{"compound": "Cu2Ta4O11 (copper tantalum oxide)", "space_group": "C2/c", "method": "DFT (r2SCAN)", "bulk modulus [GPa]": 195}
{"compound": "silver indium sulfide", "space_group": "P21/m", "method": "DFT (r2SCAN)", "bulk modulus [GPa]": 38, "expt.": "AgInS2 (chalcopyrite, I-42d): bulk modulus = 54.1 GPa"}